When RbNaPb₂P₂ (P3m1) is calculated with HSE06 hybrid DFT, the formation energy from the elements is -0.27 eV per atom.